Task: estimate the r²SCAN+rVV10 result for the point defect Co(Rh) (site 1 of 2) in NiRh4Ca2B4 (Fmmm) (1 out of 12) (remark: doubtful: it includes the strain energy of another functional's geometry).
Answer: substitution energy E_sub 1.06 eV

Q: What does PET-OMat-S (machine-learned potential) give for the point defect Pb(In) (site 1 of 5) in AlIn5As2Sb4 (Pm) (1 out of 10)?
A: The substitution energy E_sub is 0.72 eV.